Computed values

PET-OMat-S (machine-learned potential) predicts that CuPt-ordered In2AsSb has a volume of 33.1 Å3/atom.